Computed values

[DFT (r2SCAN)] zinc-blende GeSi (F-43m), Ta on Si's site: Bader charge of the Ta atom in charge state 0 = 1.09 e, Bader charge of the Ta atom in charge state -1 = 0.97 e
[DFT (r2SCAN)] yttrium aluminum garnet (Y3Al5O12), Ta incorporated on the Y sublattice: Bader charge of the Ta atom in charge state +2 = 3.06 e, Bader charge of the Ta atom in charge state +1 = 2.62 e, Bader charge of the Ta atom in charge state 0 = 2.12 e, Bader charge of the Ta atom in charge state -1 = 1.77 e
[DFT (r2SCAN)] zinc-blende BP (F-43m), interstitial Ta: Bader charge of the Ta atom in charge state +2 = 1.31 e, Bader charge of the Ta atom in charge state +1 = 1.22 e, Bader charge of the Ta atom in charge state 0 = 1.12 e, Bader charge of the Ta atom in charge state -1 = 1.09 e
[r2SCAN+rVV10] zinc-blende GaSb, Ta incorporated on the Ga sublattice: Bader charge of the Ta atom in charge state +1 = 1.10 e, Bader charge of the Ta atom in charge state 0 = 0.99 e
[DFT (r2SCAN)] beta-MoSi2 (P6222), interstitial Ta (remark: the guest may have taken a host atom's site; may be far off, from a poor partition): Bader charge of the Ta atom in charge state +1 = 0.87 e, Bader charge of the Ta atom in charge state -1 = 0.92 e
[DFT (r2SCAN)] alpha-Si3N4, interstitial Ta: Bader charge of the Ta atom in charge state -3 = 0.76 e
[DFT (r2SCAN)] wurtzite AlN, Ta incorporated on the Al sublattice: Bader charge of the Ta atom in charge state +2 = 2.56 e, Bader charge of the Ta atom in charge state +1 = 2.20 e, Bader charge of the Ta atom in charge state 0 = 1.80 e, Bader charge of the Ta atom in charge state -1 = 1.38 e
[DFT (r2SCAN)] Dy2O3 (Ia-3), interstitial Ta: Bader charge of the Ta atom in charge state +5 = 2.90 e, Bader charge of the Ta atom in charge state +4 = 2.56 e, Bader charge of the Ta atom in charge state +3 = 2.08 e, Bader charge of the Ta atom in charge state +2 = 1.57 e, Bader charge of the Ta atom in charge state +1 = 1.25 e, Bader charge of the Ta atom in charge state 0 = 0.97 e
[DFT (r2SCAN)] rutile GeO2 (P42/mnm), Ta on Ge's site: Bader charge of the Ta atom in charge state +1 = 3.10 e
[r2SCAN+rVV10] cubic In4AsP3 (P-43m), interstitial Ta, chemically ordered alloy (remark: this charge state isn't settled): Bader charge of the Ta atom in charge state +1 = 1.08 e
[r2SCAN+rVV10] Te-I, interstitial Ta: Bader charge of the Ta atom in charge state +3 = 1.37 e, Bader charge of the Ta atom in charge state +2 = 1.30 e, Bader charge of the Ta atom in charge state +1 = 1.29 e, Bader charge of the Ta atom in charge state 0 = 1.30 e, Bader charge of the Ta atom in charge state -1 = 1.27 e
[DFT (r2SCAN)] monoclinic ZrO2, Ta incorporated on the Zr sublattice: Bader charge of the Ta atom in charge state +1 = 3.04 e
[DFT (r2SCAN)] trigonal LiNbO3, Ta incorporated on the Li sublattice: Bader charge of the Ta atom in charge state +4 = 3.03 e, Bader charge of the Ta atom in charge state +2 = 2.68 e
[DFT (r2SCAN)] orthorhombic HfZrO4 (Cmmm), interstitial Ta: Bader charge of the Ta atom in charge state -2 = 1.04 e, Bader charge of the Ta atom in charge state -3 = 1.10 e
[DFT (r2SCAN)] rhombohedral Pb2ZrTiO6 (R3m), Ta incorporated on the Ti sublattice: Bader charge of the Ta atom in charge state +1 = 3.04 e
[DFT (r2SCAN)] Si2ON2 (Cmc21), interstitial Ta (remark: this charge state isn't settled): Bader charge of the Ta atom in charge state +2 = 1.48 e
[r2SCAN+rVV10] gamma-InSe (R3m), interstitial Ta: Bader charge of the Ta atom in charge state +3 = 1.61 e, Bader charge of the Ta atom in charge state +2 = 1.36 e, Bader charge of the Ta atom in charge state +1 = 1.35 e, Bader charge of the Ta atom in charge state -1 = 1.23 e
[DFT (r2SCAN)] tetragonal PbTiO3, interstitial Ta (remark: the guest may have taken a host atom's site; this charge state isn't settled): Bader charge of the Ta atom in charge state +5 = 2.99 e, Bader charge of the Ta atom in charge state +4 = 2.97 e, Bader charge of the Ta atom in charge state +2 = 2.90 e
[DFT (r2SCAN)] zinc-blende CdS (F-43m), interstitial Ta (remark: this charge state isn't settled): Bader charge of the Ta atom in charge state +3 = 1.70 e
[DFT (r2SCAN)] CuAu-ordered GaAlAs2 (P-4m2), Ta on Al's site, an ordered alloy: Bader charge of the Ta atom in charge state +2 = 1.59 e, Bader charge of the Ta atom in charge state +1 = 1.46 e, Bader charge of the Ta atom in charge state 0 = 1.30 e